Simulation summary

Crystal & System & Method & Remark & Lower bound of log10 of the TiN(100)-to-SiO$_{2}$ uptake-rate ratio at 250 °C & Lower bound of log10 of the TiN(100)-to-SiO$_{2}$ uptake-rate ratio at 350 °C & Upper estimate of the log10 relative uptake rate, TiN (100) versus SiO$_{2}$, at 250 °C & Upper estimate of the log10 relative uptake rate, TiN (100) versus SiO$_{2}$, at 350 °C \\
\hline
bare TiN(100) versus amorphous SiO2 with 4.1 OH per nm² & initial uptake of tricarbonyl(trimethylenemethane)ruthenium after the inhibitor butanal (100 Pa; a full layer wherever it stays), precursor at 10 Pa & transition-state theory on r2SCAN+rVV10 (no better than guessing on published processes) & this method missed its lab check on sticking probabilities; first steps on ideal surfaces, not a film's selectivity; one patch of a glass that a learned potential made; the limits are for a further step that takes 1 s or no time; the reference surface relaxed to a lower form; the slab has a lower form; this approach missed its lab check on selectivity; uptake on TiN(100) is rough & -20.7 & -19.1 & -17.8 & -13.1 \\